Hf$_3$Cr$_2$N$_5$ in I4/mmm by r2SCAN → net spin moment 0.61 μB per atom
NaNiO2 in P21/c, (010) surface, 7.5 Å film by HSE06 → net spin moment 0.25 μB per atom
RhNi$_3$ (10-10) surface in P6$_3$/mmc, 8.8 Å film by TM → net spin moment 0.84 μB per atom
rock-salt NpS (001) surface, 5.4 Å film by PBEsol+D4 → net spin moment 2.04 μB per atom
NiWO4 in P21/c by HSE06 → net spin moment 0.33 μB per atom
Cs$_4$RhO$_4$ (010) surface in C2/m, 6.6 Å film by r2SCAN → net spin moment 0.33 μB per atom
WIrCo$_2$ in Cmcm by r2SCAN → net spin moment 0.42 μB per atom
CoIr$_5$Cu$_2$Al$_6$ in Pm by PBEsol → net spin moment 0.04 μB per atom
LaCoSb$_2$ (100) surface in P4/nmm, 10.9 Å film by WC → net spin moment 0.11 μB per atom
Rh2O3(II)-type Fe2O3 in Pbcn, (100) surface, 3.4 Å film by HSE06 → net spin moment 2.00 μB per atom
FeCo4Ni8 in C2/m by r2SCAN → net spin moment 1.21 μB per atom
Ta$_5$VPt$_2$ in P-4m2 by r2SCAN → net spin moment 0.12 μB per atom
MgPt$_2$Ni (100) surface in I4/mmm, 7.8 Å film by PBEsol → net spin moment 0.20 μB per atom
L21 HoAu$_2$In (110) surface, 9.8 Å film by PBEsol → net spin moment 0.89 μB per atom
AuCoF$_6$ in P-1 by r2SCAN+rVV10 → net spin moment 0.50 μB per atom
WCr2, (001) film, about 13 Å thick by LDA → net spin moment 0.34 μB per atom
NiRhAgCu$_3$ in I4/mmm by HSE06 → net spin moment 0.13 μB per atom
CsK$_3$NiO$_4$ in Cm by LDA → net spin moment 0.22 μB per atom
Fe$_3$PtAl$_4$ in P4/mmm by PBEsol → net spin moment 0.14 μB per atom
GdNiPd3In in R3m by r2SCAN → net spin moment 1.15 μB per atom
Mg13Mn in C2/m, (110) surface, 14.2 Å film by PBEsol (remark: not the ground state) → net spin moment 0.20 μB per atom
Ti$_6$CoCu$_5$ in C2/m by LDA → net spin moment 0.00 μB per atom
FePdAl$_2$ (110) surface in P4/mmm, 8.3 Å film by BEEF-vdW → net spin moment 0.15 μB per atom
FeAlO$_4$ (100) surface in I4$_1$md, 9.3 Å film by PBEsol (remark: not the ground state) → net spin moment 0.45 μB per atom
Sc$_2$RuCo (110) surface in P4/mmm, 4.4 Å film by HSE06 (remark: doubtful: the cells may be in different spin or electronic states, so their differences needn't come from the stated change) → net spin moment 0.36 μB per atom
Hf2CrB6 in P6/mmm, (10-10) surface, 4.6 Å film by PBEsol (remark: doubtful) → net spin moment 0.13 μB per atom
LiOsF$_6$ in R-3 by HSE06 → net spin moment 0.38 μB per atom
cotunnite-type EuCl$_2$ by PBEsol+SOC → net spin moment 2.32 μB per atom
Ti$_6$CoSe$_2$ (10-10) surface in P-62m, 11.9 Å film by PBEsol → net spin moment 0.10 μB per atom
Ru$_2$Ir$_3$Co$_2$ (100) surface in C2/m, 8.7 Å film by r2SCAN → net spin moment 0.54 μB per atom
Rb$_2$LiMnH$_6$ in P-3m1 by PBEsol → net spin moment 0.20 μB per atom
MnFe$_3$CoNi (110) surface in P4mm, 5.2 Å film by HSE06 → net spin moment 2.59 μB per atom